Simulation summary

crystal & system & theory & remark & log10 of the equilibrium fractional coverage by the intact molecule, ignoring reactions (250 °C) \\
\hline
clean Mo(110) surface & H2 adsorbed on a full inhibitor layer of methanethiol (bound by MeSH → CH3S* + ½ H2; 7.8 per nm²), 1.54 nm² cell, gas at 10 Pa & transition-state theory on optB88-vdW//r2SCAN+rVV10 & r2SCAN+rVV10 missed its lab check on layers' densities and losses & -6.5 \\
amorphous Si3N4 surface with 4.3 NH2 nm⁻² and 4.3 NH nm⁻² & dichlorobis(cyclopentadienyl)hafnium adsorbed on a full inhibitor layer of acetic acid (bound by AcOH + NH2* → C2H3O2* + NH3; 4.3 per nm²), less one molecule per cell,, 1.16 nm² cell, gas at 10 Pa & transition-state theory on optB88-vdW//r2SCAN+rVV10 & not checked against measurements; one patch of a glass that a learned potential made; the slab has a lower form; with estimated vibrations & -2.6 \\
amorphous SiO2 film surface with an areal OH density of 4.1/nm² & 1,3-diisopropylimidazol-2-ylidene adsorbed, 1.45 nm² cell, gas at 10 Pa & transition-state theory on HSE06-D3(BJ)//r2SCAN+rVV10 & not checked against measurements; one patch of a glass that a learned potential made; the slab has a lower form & 0.0 \\
clean Ru(0001) surface & bis(ethylcyclopentadienyl)ruthenium adsorbed on a full inhibitor layer of trichloro(propyl)silane (bound by Si(nPr)Cl3 → SiC3H7Cl* + 2 Cl*; 1.3 per nm²), less one molecule per cell,, 1.57 nm² cell, gas at 10 Pa & transition-state theory on r2SCAN+rVV10 & not checked against measurements; with estimated vibrations & 0.0 \\